DFT-HSE06 gives an I5LiNa4(001) slab (space group Immm) (slab thickness = 11.2 Å) an ionization energy of 6.3 eV.

DFT-r2SCAN gives the (100) surface of SrNbIr (space group P4/nmm) (4.5 Å film) a work function Φ of 2.4 eV.

WC predicts that Pb2SiO4 (space group Pnma) (remark: doubtful: it includes the strain energy of another functional's geometry) has a heat of formation of -1.9 eV per atom. When Pb2SiO4 (phase not stated) is measured, the formation enthalpy is -312.7 kcal/mol (298 K).

DFT (LDA) gives a sheet of HfSTe (space group Pm) (1 layer) an electronic density of states near the Fermi level (within about 0.2 eV) of 0.153 states/eV per atom.

DFT-PBEsol gives a neutral In vacancy in Ni6InSn (space group P4/mmm) (32-atom cell, from the pure elements) a formation energy E_f of 3.1 eV.

r2SCAN+rVV10 gives InGa4BP6 (space group P3m1) a computed widest DOS gap near the Fermi level EF of 0.426 eV and a computed gap between the highest occupied and lowest unoccupied levels of 0.426 eV.

DFT-r2SCAN gives In on the Ta site in L12 Rh3Ta (space group Pm-3m) (substitution level 1/8) (remark: doubtful) an energy of substitution of 1.5 eV.

PET-OMat-S (machine-learned potential) gives Ni on the Co site in Al9Co2Sr (space group P6/mmm) (substitution level 1/4) an energy of substitution of 0.0 eV.